Computed values

formula & space group & case & method & remark & result \\
\hline
Ga4TeSeS2 & Cm & - & r²SCAN+D3(BJ) & - & hole eff. mass (directional harmonic avg.) 0.422 m_0; median energy of optical excitations 5.158 eV \\
calcium monoaluminate & P2$_1$/m & Nb substituting for Al (Nb$_\text{Al}$) (site 2 of 2), 1 out of 8 & DD-r²SCANH & doubtful & computed largest spacing between adjacent energy levels near the Fermi level 3.979 eV \\
KZnP & - & (11-20) film, about 10 Å thick (on the ordered crystal's own axes) & SCAN+rVV10 & - & valence band maximum below the vacuum level 3.82 eV \\
Pt3Ni5GeSi3 & Pm & neutral Ge-on-Si antisite (next to 6 Ni and 3 Pt), 24-atom cell, from the pure elements & r²SCAN & - & formation energy 0.79 eV \\